Task: estimate the rev-vdW-DF2//r2SCAN+rVV10 result for AlMe2Cl adsorbed on bare β-Si3N4(0001) (coverage 0.67 per nm², reacted: split into Al (on N), 2 × CH3 (on Si) and Cl (on Si), 2 Al-C and 1 Al-Cl bonds opened) (remark: not checked against measurements; counts from the monomer, though the vapour can be largely dimers; the surface is metastable, as it has a lower form; other products may be lower).
Answer: reactive adsorption energy E_ads vs. gas-phase adsorbate (more negative = stronger binding) -6.62 eV

Task: estimate the rev-vdW-DF2 result for GeF₄ on clean Cu(111) (coverage 1.14 per nm², reacted: split into GeF3 (on Cu) and F (on Cu), 1 Ge-F bond opened) (remark: the same calculation in r2SCAN+rVV10 missed its lab check; other products may be lower).
Answer: reactive adsorption energy E_ads vs. gas-phase adsorbate (more negative = stronger binding) -1.09 eV

Task: estimate the RPBE-D3//r2SCAN+rVV10 result for AlMe3 adsorbed on fluorinated rutile GeO2(110), with 5.6 terminal F and 5.6 bridging F per nm² (coverage 0.93 per nm², reacted: split into AlCH3 (on F and O) and C2H6 (unbound), 2 Al-C bonds opened and 1 C-C bond formed) (remark: not checked against measurements; electrons probably enter the slab's conduction band, so it's sensitive to the cell and method; depends on the slab's thickness; counts from the monomer, though the vapour can be largely dimers).
Answer: reactive adsorption energy E_ads vs. gas-phase adsorbate (more negative = stronger binding) -2.72 eV

Task: estimate the rev-vdW-DF2 result for SiH2(NHtBu)2 adsorbed on bare Ru(0001) (coverage 0.63 per nm², reacted: split into SiC8H21N2 (on Ru) and H (on Ru), 1 Si-H bond opened) (remark: the same calculation in r2SCAN+rVV10 missed its lab check; other products may be lower).
Answer: reactive adsorption energy E_ads vs. gas-phase adsorbate (more negative = stronger binding) -3.83 eV